First-principles data

rock-salt cadmium sulfide (space group Fm3̄m, cubic) (initially in the B1 phase) was studied in PBEsol+D3(BJ), where its total energy per atom referenced to the zinc-blende (B3) structure equals 14.77 meV atom⁻¹.

Within PBE+rVV10L, B1 indium nitride (initial space group Cmcm) (remark: doubtful: it includes the strain energy of another functional's geometry) is found to have a total energy per atom referenced to the zinc-blende (B3) structure of 161.0 meV atom⁻¹.

zinc telluride (space group P6₄22, hexagonal) was studied in GGA-PBEsol (remark: doubtful: it includes the strain energy of another functional's geometry), where its total energy per atom referenced to the zinc-blende (B3) structure equals 128.4 meV atom⁻¹.

SnGe (space group P63mc) was studied in r²SCAN (remark: doubtful: it includes the strain energy of another functional's geometry), where its total energy per atom referenced to the zinc-blende (B3) structure equals 15.82 meV atom⁻¹.

Within r²SCAN, wurtzite boron phosphide (remark: doubtful: it includes the strain energy of another functional's geometry) is found to have a total energy per atom referenced to the zinc-blende (B3) structure of 13.80 meV atom⁻¹.

wurtzite gallium phosphide (space group P6₃mc, hexagonal) was studied in GGA-PBE, where its total energy per atom referenced to the zinc-blende (B3) structure equals 8.69 meV atom⁻¹.

4H-SiC (space group P63mc) (started as P63mc (form 1)) was studied in GGA-PBE, where its total energy per atom referenced to the zinc-blende (B3) structure equals -0.54 meV atom⁻¹.

Within r2SCAN+rVV10, wurtzite zinc selenide is found to have a total energy per atom referenced to the zinc-blende (B3) structure of 4.39 meV atom⁻¹.